DFT results

bare, unpassivated (100) TiN, Cl atom (bonded to Ti of the surface) of the adsorbed product of the step ZrCl4 → ZrCl3* + Cl*, 0.86 nm⁻² coverage / PBEsol ΔSCF on r²SCAN+rVV10 geometries (remark: its lab check passed, but had no case like this; the product may have lower forms) / core-level Cl 2p3/2 binding energy (from the Fermi level, calibrated to one measured line) 198.02 eV
CdTe, Vac_Te–Vac_Te center, in the q = +2 charge state / r2SCAN meta-GGA / Bader charge of Cd (one atom 1.4 Å from the defect's centre) 0.25 e / Bader charge of Te (mean over 2 atoms 3.2 Å from the defect's centre) -0.61 e / Bader charge of Cd (one atom 4.0 Å from the defect's centre) 0.44 e / Bader charge of Cd (mean over 2 atoms 4.4 Å from the defect's centre) 0.57 e / Bader charge of Te (mean over 2 atoms 4.7 Å from the defect's centre) -0.59 e / Bader charge of Cd (mean over 2 atoms 4.9 Å from the defect's centre) 0.57 e
polar orthorhombic (Pca21) HfO2 with Sc on 6.25% of the cation sites and V on 6.25% of the cation sites, stress-free, one quasi-random Hf28Sc2V2O64 cell / r²SCAN+rVV10 (remark: not checked against measurements) / mean optical permittivity 4.99
Ru [P6_3/mmc, hexagonal], Mn impurity on the (0001) surface, unreconstructed stepped (01-19) surface, terraces averaging 10.5 Å in width between alternating A- and B-type steps, Mn adatom bound to the A-type step (close-packed, square microfacet), 1 Mn per 8.1 Å of step length / RPBE on rescaled PBEsol geometries / magnetic moment of Mn 3.6 μB
layered hexagonal (held flat) Al0.75Sc0.25N with Ti on 8.33% of the cation sites and C on 8.33% of the anion sites, stress-free, one quasi-random Al32Sc12Ti4C4N44 cell / r2SCAN meta-GGA (remark: not checked against measurements) / energy relative to the wurtzite phase 97.6 meV per formula unit
the product complex of the gas-phase silylation Ir(acac)3 + SiH4 → Ir(SiH3)(acac)2 + Hacac, singlet; Hacac: acetylacetone (enol), acac: acetylacetonate / ωB97X-D3(BJ) / entropy at 298 K and 1 bar relative to the separated reactants -113.0 J/(mol K) / O-H distance (additional bond between the two reactants) 1.61 Å / O-H Mayer bond order (additional bond between the two reactants) 0.16 / total Hirshfeld charge on the first reactant's atoms -0.08 e
amorphous CaMgSi2O6, reaction Mg-O + NH3 → Mg-NH2 + H-O of one molecule with one Mg-O bond, at one 1.96 Å bond picked as typical, with the attacked Mg bonded to 4 O, and the leaving O to 1 Si, 1 Mg and 1 Ca at angles of 104° and 127° to the bond / PBE0-D3(BJ) on r²SCAN+rVV10 geometries (remark: not checked against measurements; a learned potential made the glass; other bonds change too; the search is unsure in glasses with a metal) / energy of the molecule beside the bond before it reacts (relative to the free gas and the empty glass) 0.02 eV
InP, Se_P–Vac_In center, most stable geometry for each charge state / HSE06 hybrid DFT / transition level above the valence band top at a hydrostatic volume change of -1.5% (-1/-2) 0.667 eV / transition level above the valence band top at a hydrostatic volume change of +1.5% (-1/-2) 0.736 eV / transition level above the valence band top at -2% biaxial strain in the (001) plane in the most favourable orientation (-1/-2) 0.612 eV / transition level above the valence band top at +2% biaxial strain in the (001) plane in the most favourable orientation (-1/-2) 0.635 eV / transition level above the valence band top at -1% strain under uniaxial stress along [110] in the most favourable orientation (-1/-2) 0.658 eV / transition level above the valence band top at +1% strain under uniaxial stress along [110] in the most favourable orientation (-1/-2) 0.692 eV
a-SiO2 terminated by OSi(CH3)3 (2.1 nm⁻²) and OH (2.1 nm⁻²), Cl atom (in BCl2; bonded to B; one of 2 alike) of reacted BCl3 (split into CH3BCl2 (with CH3 from the slab, with no bond to the surface) and Cl (on Si)), 0.69 nm⁻² coverage / r²SCAN on r²SCAN+rVV10 geometries (remark: one small patch, and a learned potential made the glass; the surface is metastable, as it has a lower form; other products may be lower) / Bader charge of Cl (ground state) -0.71 e / Bader charge of Cl (with the core hole, counting its charge) 0.04 e / adsorbate's gain of Bader electrons with the core hole (which overstates the charge transfer) 0.19
GaN, Au_Ga defect, charge -1, spin 1/2, about C3v symmetry, nucleus: N with 4 Ga at 1.96 Å, 3.2 Å from the atom with the most spin / PBEsol on HSE06 geometries / isotropic ¹⁴N hyperfine coupling a 9.92 MHz / axial ¹⁴N hyperfine coupling b (A∥ = a + 2b) 0.72 MHz / quadrupole coupling eQVzz/h of ¹⁴N 0.09 MHz / net spin on the atom (in its Voronoi cell) 0.020 electrons
the reaction Ir(hfac)(CO)2(g) + 1/4 B2H6(g) → Ir(s) + 1/2 BH2OC(CF3)(CHC(CF3)(O))(g) + 1/2 Hhfac(g) + 2 CO(g), Hhfac: hexafluoroacetylacetone (enol), hfac: hexafluoroacetylacetonate / r²SCAN+rVV10//rev-vdW-DF2 (remark: this method missed its lab check, putting depositions too far uphill) / electronic reaction energy 0.93 eV / reaction free energy with each gas at 1 bar (200 °C) -0.42 eV / reaction free energy with each gas at 1 bar (300 °C) -0.68 eV / reaction free energy with each gas at 1 bar (400 °C) -0.94 eV
otherwise clean Ge(001)-(2×1) surface, reaction SH* → S* + H* (decomposition of an adsorbed fragment; the group's H moves to a surface Ge atom that is bonded to its site, and its S atom bonds to a surface Ge atom that is two bonds from its site) at neighbouring atoms of two dimers in one row (Ge-SH and Ge-H), A = 2.56 nm² per surface cell / HSE06-D3(BJ)//r²SCAN+rVV10 (remark: r2SCAN+rVV10 missed its lab check on barriers; a state with two lone dangling bonds may have a lower, spin-polarized form) / activation barrier 1.33 eV / reverse barrier 0.88 eV
Al3Hf [I4/mmm], free-standing 0.79 nm diameter [110] nanowire, D022 structure, 16 atoms per repeat, as Al12Hf4, 300 K, current along the wire / RPBE on rescaled r²SCAN geometries (remark: not checked against measurements; very sensitive to the Fermi level; run without spin, though it may be magnetic) / ballistic conductance 1.90 G₀ / ballistic conductance per cross-sectional area 0.292 ×10¹⁵ S/m² / ratio to the bulk's ballistic conductance per area 0.643 / ratio to the bulk's conductivity (at the same constant relaxation time) 0.284
h-BN [P6_3/mmc, hexagonal], Mg_B–O_N center, at the measured lattice, charge -1, spin 1/2, about Cs symmetry, nucleus: Mg with 3 N at 1.92 to 2.29 Å and 1 O at 2.01 Å, part of the defect, 2.39 Å from the atom with the most spin / HSE06 hybrid DFT / quadrupole coupling eQVzz/h of ²⁵Mg 15.8 MHz / field-gradient asymmetry η 0.51 / net spin on the atom (in its Voronoi cell) 0.167 electrons / net s spin on the atom (in its PAW sphere) 0.021 electrons / net p spin on the atom (in its PAW sphere) 0.023 electrons / net d spin on the atom (in its PAW sphere) 0.006 electrons
(Na, B)-codoped w-ZnO with Na on 8.33% and B on 8.33% of cation sites, no applied stress, one SQS realization with cell contents Zn40Na4B4O48 / HSE06 hybrid DFT (remark: the same calculation in r2SCAN+rVV10 missed its lab check) / optical permittivity perpendicular to c 3.48 / optical permittivity along c 3.55
sinoite (Si2ON2), Ru_i defect / HSE06 hybrid DFT (remark: a lower state may be missing; less sure for a partly filled d or f shell; a charge may not be stable; the carriers may be the host's own; the host's gap may be too narrow; this method missed its lab check) / transition level below conduction band (-2/-3) 0.11 eV
near-interface V_Ga at SiO2/GaN(1-100), 4.3-Å depth into GaN relative to interface 2, bonded to 4 N atoms / HSE06 hybrid DFT (remark: one site in one model; one charge is only metastable; the defect moves or rebonds away from this site; not converged with the cell's size; this method missed its lab check) / transition level above valence band of GaN (+4/+3) -0.04 eV / transition level below conduction band of GaN (+4/+3) 3.25 eV / transition level above valence band of amorphous SiO2 (+4/+3) 1.23 eV / transition level below conduction band of amorphous SiO2 (+4/+3) 6.24 eV
Sb_1 on Ag(100) / transition-state theory on RPBE with r²SCAN+rVV10's prefactor (remark: the same calculation in r2SCAN+rVV10 missed its lab check on barriers; the prefactor is assumed, and may be tenfold off) / rate per path of exchange with a surface atom (25 °C) 1000 s⁻¹ / rate per path of exchange with a surface atom (100 °C) 79000 s⁻¹ / rate per path of exchange with a surface atom (250 °C) 1.1e+07 s⁻¹ / rate per path of exchange with a surface atom (400 °C) 1.7e+08 s⁻¹
parallel-stacked bilayer CaI2 (AbC AbC), site order: bottom to top, uppercase = anion / optB86b-vdW (remark: not checked against measurements) / interlayer shear mode of rigid layers 13.0 cm-1 / interlayer breathing mode of rigid layers 24.8 cm-1
amorphous In-Ga oxide (In:Ga = 3:1), Ga atom (bonded to 5 O at 1.90 to 2.10 Å), defect-free, quenched sample 8 / r2SCAN meta-GGA (remark: such values missed their lab check; a learned potential made the glass) / quadrupole coupling C_Q of ⁷¹Ga 17.5 MHz / field-gradient asymmetry η 0.28
a-HfO2 with OH coverage of 6.7 nm⁻², surface Hf atom (bonded to 6 O, and to F of the adsorbate; 3.3 Å below the adsorbate-free surface's top heavy atom) beside intact adsorbed SiMe3F, 0.84 nm⁻² coverage / r²SCAN+rVV10 (remark: one small patch, and a learned potential made the glass) / shortest bond length Hf-O 1.98 Å / longest bond length Hf-O 2.25 Å / bond length Hf-F (to the adsorbate) 2.36 Å
Co(Me-amd)2 adsorbed on Si-terminated CoSi2(111) precovered with 2.0 Me-amd per nm², 1.49 nm² cell, Me-amd: N,N'-dimethylacetamidinate / rev-vdW-DF2 (remark: this method missed its lab check on clean surfaces; the layer rearranges into a higher form than its reference, and a lower one may exist) / adsorption energy (negative if bound) -2.45 eV / change in adsorption energy from the clean surface (positive if weaker) 1.65 eV
reactant complex of the gas-phase ligand exchange NiCp(NO) + Al(CH3)3 → Ni(CH3)(NO) + Al(CH3)2Cp, singlet state / ωB97X-D3(BJ) (remark: spin-contaminated) / entropy at 298 K and 1 bar relative to the separated reactants -154.0 J/(mol K) / total Hirshfeld charge on the first reactant's atoms 0.15 e / magnitude of the net spin population on the first reactant's atoms 0.02
amorphous multicomponent oxide with In, Ga and Zn cations in a mole ratio of 5:1:6, O atom (bonded to 1 In and 2 Zn; 2.83 Å from the defect) at an O vacancy holding one H (charge -1; as H on metal; the missing O was bonded to 3 In and 1 Ga; nearest metals In at 2.2 Å, In at 2.6 Å, Ga at 2.7 Å, In at 2.8 Å and In at 3.3 Å) / HSE06 on r²SCAN geometries (remark: such values missed their lab check; a learned potential made the glass; it may ionize in a larger cell; metals trap two of the electrons, and in HSE06 such forms are almost never as stable as charge +1) / quadrupole coupling C_Q of ¹⁷O 4.35 MHz